DFT results

When ordered Hg₀.₅Zn₀.₅O in No. 166 (under biaxial strain of -2.4% in the (101̄0) plane) is calculated with HSE06 hybrid DFT (remark: doubtful: a label or description may not fit the structure that was computed), the calculated band gap is 2.5 eV.